First-principles data

| crystal | symmetry | functional | remark | formation energy [eV per atom] | experiment |
|---|---|---|---|---|---|
| Zn3HgSe2STe | Pm | DFT-r2SCAN | - | -0.61 | - |
| WMoN | Imma | SevenNet-l3i5 (machine-learned potential) | - | -0.19 | - |
| InGaSb2O8 | P-1 | SCAN | doubtful: it includes the strain energy of another functional's geometry | -1.78 | - |
| Hf2W2CN2 | Imm2 | DFT-PBEsol | - | -0.75 | - |
| WC-type TaC | - | DFT-r2SCAN | - | -0.30 | TaC (Fm-3m): formation enthalpy -143.6 kJ/mol (298 K) |
| MgSc2C2 | P-3m1 | PET-OMat-S (machine-learned potential) | - | -0.16 | - |
| Ca2FeO3 | P-3m1 | r2SCAN+rVV10 | - | -2.58 | - |
| Sc2HfSnC | P4/mmm | DFT-r2SCAN | - | -0.80 | - |
| Mg2V2Zr | I4/mmm | DFT-r2SCAN | not the ground state; doubtful | 0.35 | - |
| Lu2C3N6 | C2/m | PET-MAD-S 1.6 (machine-learned potential) | - | -0.94 | - |
| KLu2FeSe6 | R-3 | r2SCAN+rVV10 | doubtful: it includes the strain energy of another functional's geometry | -1.12 | - |
| NaAlI4 | I-4 | SG4 | doubtful: it relaxed to a cell whose proportions differ from the given one's by over 8% | -0.96 | - |
| TiMo2Sb | P42/mmc | DFT-HSE06 | - | -0.23 | - |
| Zr3Nb3SiAs2 | P-62m | SevenNet-0 (machine-learned potential) | - | -0.80 | - |
| Ag3Cu | P4/mmm | TPSS | - | 0.05 | - |
| TaNbAu10 | C2/m | DFT-r2SCAN | - | 0.05 | - |